Within PBEsol, an ordered alloy with Cd on 1 of 16 Mo sites in molybdenum (space group Im$\bar{3}$m) (charge-neutral Mo$_{15}$Cd cell with Pm-3m symmetry, uniaxial tensile loading along [100], all other stress components relaxed to zero) is found to have a true tensile stress (at 12.5% tensile strain) of 22.0 GPa and a true tensile stress (at 15% tensile strain) of 20.7 GPa.